We ran r2SCAN meta-GGA on tetragonal HfPd₂Cu (space group I4/mmm) and found that its K0 is 181 GPa.
When Ag2BiTeO6 (space group R-3) is calculated with r2SCAN meta-GGA, the ωp is 1.35 eV, the √⟨v_F²⟩ is 1.47 ×10⁵ m/s, the interconnect figure of merit ρλ is 42.5 ×10⁻¹⁶ Ω m², the smallest principal plasma frequency is 1.04 eV, the largest intraband plasma frequency is 1.48 eV and the resistivity–mean free path product along the best axis is 36.5 ×10⁻¹⁶ Ω m².